DFT results

Formula  System  Theory  Remark  Result
interstitial C near the interface of SiO₂ with the polar 4H-SiC faces, (0001) and (000-1)  6.1 Å into the 4H-SiC from interface 2, the C face, (000-1), of 4H-SiC against SiO2, bonded to 1 C + 2 Si at charge +2, bonded to 4 Si at charge -2  HSE06 hybrid DFT  one site in one model; a lower state of another sort isn't counted; the defect moves or rebonds away from this site; this method missed its lab check  effective correlation energy U_eff at charge state 0 1.07 eV; effective correlation energy U_eff at charge state -1 0.10 eV
trivalent silicon defect bonded to three Si atoms near the interface of La-doped HfO₂/SiO₂ on Si(001)  0.7 Å into the Si from interface 4, the lower (001) face of Si against SiO2  r2SCAN meta-GGA  one site in one model; the same calculation in HSE06 failed its lab check  effective correlation energy U_eff at charge state 0 0.90 eV
peroxide defect formed by hole self-trapping (charge state +2) in a-In₂O₃  on atoms within a few Å of an O site at the top of the valence band, originally bonded to In at 2.06 Å, In at 2.10 Å, In at 2.12 Å  DD-PBE0  a learned potential made the glass; not checked against measurements, and a related check on crystals missed; a single hole may be bound too weakly; one site in one model; includes a lasting rearrangement of the glass  correlation energy U -0.01 eV
amorphous indium gallium oxide (1:5 In:Ga) with one O replaced by N  at an O site originally bonded to Ga at 1.80 Å, Ga at 1.85 Å, Ga at 1.95 Å  HSE06 (relaxed in HSE06)  a learned potential made the glass; not checked against measurements, and a related check on crystals missed; one site in one model  correlation energy U 1.07 eV
self-trapped holes (a peroxide at charge +2) in amorphous InGaZnO4 (cooled at 3 K/ps)  on atoms within a few Å of an O site at the top of the valence band, originally bonded to Ga at 1.86 Å, Zn at 2.01 Å, Ga at 2.08 Å, Zn at 2.16 Å  HSE06 (relaxed in HSE06)  a learned potential made the glass; not checked against measurements, and a related check on crystals missed; one site in one model; includes a lasting rearrangement of the glass  correlation energy U -0.31 eV
V_O near the m-HfO₂(001)/a-SiO₂ interface  3.5 Å into the amorphous SiO2 from interface 2, at a site bonded to 2 Si  TASK  one site in one model; includes a wider rearrangement of the stack; the same calculation in HSE06 missed its lab check  effective correlation energy U_eff at charge state +1 -1.55 eV
O dangling bond backed by one Si near the amorphous SiO₂/monolayer MoS₂ interface  0.5 Å into the amorphous SiO2 from interface 1  r2SCAN+rVV10  one site in one model; includes a wider rearrangement of the stack; not converged with the cell's size; the same calculation in HSE06 missed its lab check  effective correlation energy U_eff at charge state 0 -0.21 eV
oxygen vacancy (V_O) close to the interface between amorphous HfO₂ and amorphous Al₂O₃  0.5 Å into the amorphous Al2O3 from interface 2, at a site bonded to 2 Al + 1 Hf  r2SCAN meta-GGA  one site in one model; the same calculation in HSE06 missed its lab check  effective correlation energy U_eff at charge state 0 2.03 eV; effective correlation energy U_eff at charge state -1 -0.10 eV